Computed values

According to BEEF-vdW, CaHg3La2 (space group P4/mmm) has an atomic volume of 30 Å^3/atom.
At the HSE06 hybrid DFT level, AlAuZr (space group P6_3/mmc) shows an atomic volume of 18 Å^3/atom.
At the r2SCAN meta-GGA level, BaF6Th (space group Fm-3m) shows an atomic volume of 28 Å^3/atom.
According to optB88-vdW, Hf2S3Se3Ti (space group P3m1) has an atomic volume of 23 Å^3/atom.
According to PET-OMat-S (machine-learned potential), Al2CS (space group I-42d) has an atomic volume of 15 Å^3/atom.
At the WC level, Cu3Ge (space group Pm-3m) shows an atomic volume of 12 Å^3/atom.
According to DFT-LDA, Cu3Ni (space group Pmmm) has an atomic volume of 11 Å^3/atom.
At the MS2 level, ZrCuAl5 (space group P4/mmm) shows an atomic volume of 17 Å^3/atom.
At the DFT (PBEsol) level, Zr3C2N (space group P-3m1) shows an atomic volume of 12 Å^3/atom.
According to r2SCAN+D4, Br4CuGa (space group C2) has an atomic volume of 28 Å^3/atom.
At the DFT (PBEsol) level, CuTa (space group P4/mmm) shows an atomic volume of 15 Å^3/atom.
At the SevenNet-0 (machine-learned potential) level, LaMg2O6Ta (space group R-3) shows an atomic volume of 13 Å^3/atom.